DFT results

We ran PBEsol ΔSCF on r2SCAN geometries on the H-Si pair (H_i–Si_Hf) in monoclinic hafnium(IV) oxide (charge +1, atom: Hf with 7 O at 2.02 to 2.47 Å, 3.1 Å from the defect) (remark: such values missed their lab check, which had only other elements; the frozen core may make Hf's shifts 10 to 20% too large) and found that its core-level Hf 4f binding-energy shift (relative to the perfect crystal) is 0.60 eV.